Simulation summary

compound	method	remark	result
hexagonal tungsten diselenide (0001)/hexagonal magnesium telluride (10-10) junction	r²SCAN+rVV10	-	work of separation per unit area 0.206 J m⁻²; shortest nearest-neighbor distance across the interface 3.29 Å; interfacial dipole energy -0.547 eV
orthorhombic nickel diantimonide (110)/rhombohedral antimony triiodide (01-12) junction	r²SCAN+rVV10	this method failed a lab check: work of separation	work of separation per unit area 0.572 J m⁻²
Fm-3m Al(111) on C2/c Pd5B2(100)	r²SCAN+rVV10	-	work of separation per unit area 3.87 J m⁻²; shortest nearest-neighbor distance across the interface 2.50 Å
tetragonal zinc tin phosphide (110)/cubic barium stannate (110) junction	r²SCAN+rVV10	-	work of separation per unit area 1.50 J m⁻²; shortest nearest-neighbor distance across the interface 2.14 Å; interfacial dipole energy 0.684 eV
cubic potassium fluoride (100)/cubic gallium nitride (110) junction	r²SCAN+rVV10	-	work of separation per unit area 0.533 J m⁻²; shortest nearest-neighbor distance across the interface 1.91 Å; interfacial dipole energy -2.68 eV
orthorhombic dimolybdenum carbide (101)/hexagonal NdGa2 (0001) junction	r²SCAN+rVV10	-	work of separation per unit area 3.22 J m⁻²; shortest nearest-neighbor distance across the interface 2.31 Å; contact potential -0.318 eV
hexagonal titanium (0001)/orthorhombic dicobalt silicide (001) junction, coincidence cell 4	r²SCAN+rVV10	-	work of separation per unit area 4.91 J m⁻²; shortest nearest-neighbor distance across the interface 2.17 Å; contact potential -0.0730 eV
Fm-3m K2O(110) on Cc Cu2GeSe3(010), fit 2	r²SCAN+rVV10	-	work of separation per unit area 1.48 J m⁻²; shortest nearest-neighbor distance across the interface 1.73 Å; interfacial dipole energy -2.81 eV
cubic zirconium carbide (100)/tetragonal dizirconium silicide (001) junction	r²SCAN+rVV10	-	work of separation per unit area 3.37 J m⁻²; shortest nearest-neighbor distance across the interface 2.31 Å; contact potential 0.0385 eV
I4/mcm Cr5B3(101) on F-43m ZnSe(110)	r²SCAN+rVV10	this method failed a lab check: work of separation	work of separation per unit area 1.84 J m⁻²
rhombohedral bismuth (01-12)/cubic Mo3Al2C (110) junction	r²SCAN+rVV10	-	work of separation per unit area 1.97 J m⁻²; shortest nearest-neighbor distance across the interface 2.72 Å; contact potential -0.258 eV
hexagonal Zr2InN (0001)/hexagonal molybdenum disulfide (0001) junction	r²SCAN+rVV10	this method failed a lab check: work of separation	work of separation per unit area 2.79 J m⁻²